Simulation summary

## rhombohedral sodium lanthanum sulfide (NaLaS₂) (R3m, No. 160)
an optimally tuned hybrid (PBE-based, with a spin-orbit correction) results
theoretical direct–fundamental bandgap difference (optimally tuned hybrid functional): 0.30 eV

## monoclinic AsP₃Si₂Zn₂ (C2, No. 5)
an optimally tuned hybrid (PBE-based, with a spin-orbit correction) results
theoretical direct–fundamental bandgap difference (optimally tuned hybrid functional): 0.00 eV

## monoclinic BF₂H₂KO₂ (Cc, No. 9)
an optimally tuned hybrid (PBE-based) results
theoretical direct–fundamental bandgap difference (optimally tuned hybrid functional): 0.04 eV
tuned short-range exact-exchange mixing parameter: 43.0 %
spatial spread of the Wannier orbital on which the hybrid functional is tuned: 1.85 Å²

## tetragonal O₄RhTa (I4₁md, No. 109)
an optimally tuned hybrid (PBE-based, with a spin-orbit correction) results
theoretical direct–fundamental bandgap difference (optimally tuned hybrid functional): 0.03 eV

## Cs2HfF6 (Fm-3m)
an optimally tuned hybrid (PBE-based, with a spin-orbit correction) results
theoretical direct–fundamental bandgap difference (optimally tuned hybrid functional): 0.01 eV

## trigonal InLiP₂Se₆ (P3̄1c, No. 163)
an optimally tuned hybrid (PBE-based, with a spin-orbit correction) results
theoretical direct–fundamental bandgap difference (optimally tuned hybrid functional): 0.19 eV

## Na4NH2(NH2) (Cm)
an optimally tuned hybrid (PBE-based) results
theoretical direct–fundamental bandgap difference (optimally tuned hybrid functional): 0.00 eV
tuned short-range exact-exchange mixing parameter: 31.5 %
spatial spread of the Wannier orbital on which the hybrid functional is tuned: 1.49 Å²

## tetragonal magnesium thiogallate (MgGa₂S₄) (I4̄, No. 82)
an optimally tuned hybrid (PBE-based, with a spin-orbit correction) results
theoretical direct–fundamental bandgap difference (optimally tuned hybrid functional): 0.00 eV

## SD-Li₂NO₂P
an optimally tuned hybrid (PBE-based) results
theoretical direct–fundamental bandgap difference (optimally tuned hybrid functional): 0.03 eV
tuned short-range exact-exchange mixing parameter: 32.2 %
spatial spread of the Wannier orbital on which the hybrid functional is tuned: 2.28 Å²

## hexagonal AsBaLi (P6₃/mmc, No. 194)
an optimally tuned hybrid (PBE-based, with a spin-orbit correction) results
theoretical direct–fundamental bandgap difference (optimally tuned hybrid functional): 0.00 eV